Computed values

transition-state theory on optB88-vdW//r²SCAN+rVV10 gives the reaction [C4H9O3P]H* + Hf(MeCp)2Me(OMe) → [C4H9O3P]Hf(MeCp)2(OMe)* + CH4 (Hf(MeCp)2Me(OMe) = methoxo(methyl)bis(methylcyclopentadienyl)hafnium) at a full inhibitor layer of butylphosphonic acid (bound by BuPO3H2 + OH* → PC4H10O3* + H2O; 3.4 per nm²) on amorphous SiO2 with 4.1×10¹⁴ OH/cm² (1.45 nm² supercell, gas pressure 10 Pa) (remark: not checked against measurements; a spectator ligand has slipped on or left its metal; one patch of a glass that a learned potential made; the separated products may be too high; the slab has a lower form; with estimated vibrations) a common logarithm of k_des in s⁻¹ for the volatile product at 250 °C of 4.7.